We ran r2SCAN+SOC on MoW2Si6 (space group C2/m) and found that its density of electronic states g(E) within roughly 0.4 eV on either side of the Fermi level is 0.098 states/eV per atom. We ran LAK on oxygen replacing nitrogen in Ti2CN (space group I4_1/amd) (1-in-8 replacement) and found that its density of electronic states g(E) within roughly 0.4 eV on either side of the Fermi level is 0.293 states/eV per atom. We ran DFT (PBE) on Ca2P (space group R-3m) (-1% biaxial strain in the (0001) plane) and found that its density of electronic states g(E) within roughly 0.4 eV on either side of the Fermi level is 0.490 states/eV per atom. When cubic cobalt hexafluorozirconate (space group Fm-3m) is calculated with r2SCAN+rVV10 (remark: doubtful: the cells may be in different spin or electronic states, so their differences needn't come from the stated change), the density of electronic states g(E) within roughly 0.4 eV on either side of the Fermi level is 0.515 states/eV per atom. When a neutral vacancy on the tungsten sublattice in tungsten phosphide (space group I4_1md) (periodic cell with 36 atoms) is calculated with DFT (PBEsol), the density of electronic states g(E) within roughly 0.4 eV on either side of the Fermi level is 0.428 states/eV per atom. When fcc Ca (space group Fm-3m) is calculated with r2SCAN meta-GGA, the density of electronic states g(E) within roughly 0.4 eV on either side of the Fermi level is 1.021 states/eV per atom, the orientationally averaged unscreened plasma frequency is 4.582 eV and the product of resistivity and electron mean free path, averaged over directions is 12.35 10⁻¹⁶ Ω m². We ran PBE+D3(BJ) on a neutral W vacancy in NbW2MoS8 (space group P-6m2) (36-atom cell) and found that its density of electronic states g(E) within roughly 0.4 eV on either side of the Fermi level is 0.241 states/eV per atom. We ran r2SCAN meta-GGA on a neutral interstitial hydrogen atom in alpha-titanium (space group P6_3/mmc) (periodic cell with 36 atoms) and found that its density of electronic states g(E) within roughly 0.4 eV on either side of the Fermi level is 1.059 states/eV per atom. We ran LDA (VWN) on niobium replacing zirconium in cubic Laves phase Co2Zr (12.5% Nb substitution) and found that its density of electronic states g(E) within roughly 0.4 eV on either side of the Fermi level is 1.294 states/eV per atom. When gallium replacing germanium in A15 Mo3Ge (12.5% Ga substitution) is calculated with r2SCAN meta-GGA, the density of electronic states g(E) within roughly 0.4 eV on either side of the Fermi level is 0.478 states/eV per atom. We ran revPBE on Ta substituting for Ti in antiperovskite Ti3InC (space group Pm-3m) (16.7% Ta) and found that its density of electronic states g(E) within roughly 0.4 eV on either side of the Fermi level is 0.750 states/eV per atom. When NbTi3CN3 (space group R3m) is calculated with DFT (PBEsol), the density of electronic states g(E) within roughly 0.4 eV on either side of the Fermi level is 0.375 states/eV per atom.